DFT results

crystal  space group  case  theory  result  experiment
wurtzite BP  P63mc  (10-10) surface, 11.0 Å film  PET-OMAD-S (machine-learned potential)  γ_surf 1.74 J/m²  -
cubic SrF2(110) surface  -  10.4 Å film  HSE06@PBE  calculated Eg (direct) 7.423 eV  -
SnPbO2  P4/nmm  neutral Pb-on-Sn antisite, 32-atom cell  rev-vdW-DF2  mean outward relaxation of the nearest neighbours around the defect 0.079 Å; largest displacement magnitude among host-lattice atoms 0.079 Å  -
CaMgNi4O8  I-4  -  SevenNet-0 (machine-learned potential)  Hill-averaged shear modulus GH 20.87 GPa; VRH Young's modulus 58.97 GPa; frequency of the highest optical mode at Γ in the computed cell 590.0 cm^-1; Poisson's ratio (Hill) 0.413; vL (polycrystal) 5.515 km/s; S-wave velocity of the polycrystalline material 2.127 km/s  -
NbWCN(010) surface  Cm  8.7 Å film  r²SCAN+SOC  average DOS within approximately ±0.2 eV of the Fermi level 0.476 states/eV per atom  -
Hf2Al  I4/mcm  -  PBE  a 6.823 Å; c lattice constant 5.258 Å; theoretical density 10.42 g/cm^3; mean nearest-neighbor separation 2.814 Å; average distance d_avg from Al to the 10 nearest atoms 2.851 Å  a = 6.785, c = 5.385 Å (CuAl2 type), density = 10.283 g/cm³ (X-ray)
ZrN  -  slab model of the (10-10) surface, about 8 Å thick, with Hf for the outermost Zr  PBEsol  average DOS within approximately ±0.2 eV of the Fermi level 0.376 states/eV per atom  -
AlB3P2As2  R3m  neutral Al antisite on the As site (3-fold site), 32-atom cell, from the pure elements  PET-OMat-S (machine-learned potential)  defect formation energy 2.30 eV  -
BiSb3Se3Te3  Cm  Zn-for-Sb substitution (site 1 of 3), 1 in 9  PET-OMat-S+D3(BJ) (machine-learned potential)  substitution energy 0.19 eV  -
TiGeSi(001) surface  C2/c  4.4 Å film  PET-OMAD-S (machine-learned potential)  γ_surf 1.68 J/m²  -
AgP2(001) surface  P21/c  10.7 Å film  PBEsol  γ_surf 1.11 J/m²  -
WSe2  -  sheet  r2SCAN  valence band maximum below the vacuum level 5.33 eV  -